formula  system  functional  remark  result
clean MgO(100) surface  ordered monolayer of the thiol C12H26S (R-SH → RS* + H*, R = dodecyl, H* on a surface anion), 3.25 molecules per nm², 2 per cell  optB88-vdW on rev-vdW-DF2 geometries  this kind of calculation missed its lab check; such changes were mostly too negative; protons moved, so the layer isn't quite the equation's product  change in work function after coating, taken as the vacuum-level step with band bending neglected 0.49 eV
clean Co(0001)  ordered monolayer of the alcohol C18H38O (R-OH → RO* + ½ H2, R = octadecyl), 3.81 molecules per nm², 1 per cell  rev-vdW-DF2  this kind of calculation missed its lab check; such changes were mostly too negative  ΔWF upon coating -1.86 eV
bare Pd(111)  ordered monolayer of the phosphonic acid C8H19O3P (R-PO(OH)2 → RPO3H* + ½ H2, R = octyl), 5.09 molecules per nm², 1 per cell  rev-vdW-DF2  this kind of calculation missed its lab check; r2SCAN+rVV10's magnetism here may be an artefact; such changes were mostly too negative  ΔWF upon coating -1.66 eV
clean Ti(0001)  ordered monolayer of the carboxylic acid C7H6O2 (R-COOH → RCOO* + ½ H2, R = phenyl), 4.49 molecules per nm², 2 per cell  rev-vdW-DF2  this kind of calculation missed its lab check; r2SCAN+rVV10's magnetism here may be an artefact; such changes were mostly too negative; a carboxylate has bent over, and binds through its carbon too; without spin, though the layer may be magnetic  ΔWF upon coating -1.33 eV
hydroxylated α-Al2O3(1-102) with 4.1 μ1-OH and 4.1 bridging OH per nm²  ordered monolayer of the silanetriol C4H12O3Si (O-H* + R-Si(OH)3 → O-Si(OH)2R* + H2O, R = butyl), 4.11 molecules per nm², 1 per cell  r2SCAN+rVV10 on rev-vdW-DF2 geometries  this kind of calculation missed its lab check; such changes were mostly too negative; the silanes aren't cross-linked  change in work function after coating, taken as the vacuum-level step with band bending neglected 0.00 eV
bare Ir(111)  ordered monolayer of the carboxylic acid C13H10O2 (R-COOH → RCOO* + ½ H2, R = biphenyl-4-yl), 3.93 molecules per nm², 2 per cell  rev-vdW-DF2  this kind of calculation missed its lab check; such changes were mostly too negative  ΔWF upon coating -2.23 eV
clean TiN(100) surface  ordered monolayer of the thiol C11H22S (R-SH → RS* + ½ H2, R = undec-10-enyl), 3.2 molecules per nm², 2 per cell  rev-vdW-DF2  this kind of calculation missed its lab check; such changes were mostly too negative  ΔWF upon coating 1.04 eV
clean Au(111)  ordered monolayer of C6H6O (R-OH → RO* + ½ H2, R = phenyl), 4.58 molecules per nm², 2 per cell  BEEF-vdW on rev-vdW-DF2 geometries  this kind of calculation missed its lab check; such changes were mostly too negative; without the herringbone reconstruction  ΔWF upon coating -0.41 eV
bare ZrN(100)  ordered monolayer of the thiol C18H38S (R-SH → RS* + ½ H2, R = octadecyl), 3.18 molecules per nm², 1 per cell  optB88-vdW on rev-vdW-DF2 geometries  this kind of calculation missed its lab check; such changes were mostly too negative; noisy by about 0.05 eV  ΔWF upon coating 0.88 eV
bare tetragonal SrTiO3(001), TiO2-ended  ordered monolayer of the thiol C6H6S (R-SH → RS* + H*, R = phenyl, H* on a surface anion), 3.3 molecules per nm², 1 per cell  BEEF-vdW on rev-vdW-DF2 geometries  this kind of calculation missed its lab check; such changes were mostly too negative  change in work function after coating, taken as the vacuum-level step with band bending neglected 0.05 eV
hydroxylated m-ZrO2(-111), 4.5 bridging OH groups per nm²  ordered monolayer of the aminosilane C22H49NSi (O-H* + R-SiMe2(NMe2) → O-SiMe2R* + HNMe2, R = octadecyl), 2.25 molecules per nm², 1 per cell  r2SCAN+rVV10 on rev-vdW-DF2 geometries  this kind of calculation missed its lab check; such changes were mostly too negative; includes a rearrangement of the surface  change in work function after coating, taken as the vacuum-level step with band bending neglected 0.16 eV
clean AlN(10-10) surface  ordered monolayer of the alcohol C4H10O (R-OH → RO* + H*, R = butyl, H* on a surface anion), 3.24 molecules per nm², 1 per cell  rev-vdW-DF2  this kind of calculation missed its lab check; such changes were mostly too negative  change in work function after coating, taken as the vacuum-level step with band bending neglected -0.36 eV
uncoated hexagonal La2O3 (0001)  ordered monolayer of the thiol C18H38S (R-SH → RS* + H*, R = octadecyl, H* on a surface anion), 2.99 molecules per nm², 2 per cell  r2SCAN+rVV10 on rev-vdW-DF2 geometries  this kind of calculation missed its lab check; such changes were mostly too negative; includes a rearrangement of the surface  change in work function after coating, taken as the vacuum-level step with band bending neglected -0.22 eV
clean NiAl(110) surface  ordered monolayer of the carboxylic acid C7HF5O2 (R-COOH → RCOO* + ½ H2, R = pentafluorophenyl), 3.46 molecules per nm², 2 per cell  rev-vdW-DF2  this kind of calculation missed its lab check; such changes were mostly too negative  ΔWF upon coating -0.30 eV
pristine (010) surface of β-Ga2O3  ordered monolayer of the phosphonic acid C12H27O3P (R-PO(OH)2 → RPO3H* + H*, R = dodecyl, H* on a surface anion), 4.37 molecules per nm², 3 per cell  rev-vdW-DF2  this kind of calculation missed its lab check; such changes were mostly too negative; protons moved, so the layer isn't quite the equation's product  change in work function after coating, taken as the vacuum-level step with band bending neglected -0.93 eV
clean GaN(10-10) surface  ordered monolayer of the thiol C12H23F3S (R-SH → RS* + H*, R = 12,12,12-trifluorododecyl, H* on a surface anion), 3.04 molecules per nm², 1 per cell  rev-vdW-DF2  this kind of calculation missed its lab check; such changes were mostly too negative  change in work function after coating, taken as the vacuum-level step with band bending neglected 0.64 eV